Re₄Fe₂PtNi₃ in P4mm by PBEsol+DMFT → largest lasting moment of a d shell in the paramagnet 1.680 μB, largest instantaneous moment of a d shell 2.212 μB
Nb₃SnS₅Se₃ in P3m1, under an applied pressure of 1.5 GPa by rev-vdW-DF2 → density of states within about 0.4 eV of the Fermi level 0.501 states/eV per atom
K₂MnS₂ in Ibam, under uniaxial strain of +0.75% in the [100] direction by r2SCAN → net moment 1.00 μB/atom
Ru₄ZnGa₅ in P4/mmm by r2SCAN+SOC → energy of formation -0.27 eV/atom
Cs2IrCl4IBr in I4mm by BEEF-vdW (remark: doubtful: it includes the strain energy of another functional's geometry) → energy of formation -1.26 eV/atom
HfCo₂NiSi₅ in P3m1 by r2SCAN+rVV10 → calculated band gap 0.00 eV
Ba₂MnAl₂O₆ in R3̄m by LDA → net moment 0.45 μB/atom
BaAl₂HfO₆ in R32 by MACE-MPA-0 (machine-learned potential) (remark: without LO-TO splitting) → top optical phonon 739 cm-1
PbHfSiO₅ in C2/c by r2SCAN → volume 13.6 Å³/atom
PtCd15 in P-6m2 by optB88-vdW → density of states within about 0.4 eV of the Fermi level 0.259 states/eV per atom
Sr₂Fe₃O₅ in Cmmm, ferromagnetic (100) planes stacked antiferromagnetically by r2SCAN → volume 13.8 Å³/atom
LuScC₃N₆ in Cm by mBJ → onset of strong absorption (10 per μm) 3.937 eV, reflectance at 589 nm 14.48 %, refractive index at 589 nm 2.228, extinction coefficient at 589 nm 0.000, refractive index at 193 nm 2.107, extinction coefficient at 193 nm 0.990
ordered Hf₀.₇₅Ti₀.₂₅P in P3m1 by LDA (remark: doubtful: it includes the strain energy of another functional's geometry) → energy of formation -1.36 eV/atom
Nb₂VMn₃ in P6₃/mmc, 120° magnetically ordered state by PBEsol → energy relative to the parallel start -0.457 meV per Mn atom
ordered W₀.₅Mo₀.₅S₁.₅Se₀.₅, sheet, uniaxially strained in-plane by -2%, normal to a shortest lattice vector by mTASK (remark: doubtful) → electron affinity 3.82 eV
C16H30Si2 in P-1, at 0.5 GPa by sX-LDA (remark: doubtful) → mean electron mass 4.44 m_e